First-principles data

HfSnO$_{4}$ in #115 by DFT (PBEsol) -> softest optical mode frequency at q = 0 (negative if unstable) 37.36 cm⁻¹, mean high-frequency relative permittivity 5.249, orientationally averaged refractive index in the long-wavelength limit 2.291, n$_{e}$ − n$_{o}$ -0.066
Li$_{2}$Ni$_{3}$NbO$_{8}$ in #186 by SevenNet-l3i5 (machine-learned potential) -> atomic volume 10.3 Å^3/atom